formula & symmetry & case & theory & result \\
\hline
Bi$_2$Na$_2$S$_3$Te & Cm & - & RPBE & hole mass (harmonic mean over directions) 0.753 m_e \\
Cu3Au-type MnPt$_3$(111) surface & - & 11.3-Å-thick slab & DFT-r2SCAN & work function 5.14 eV \\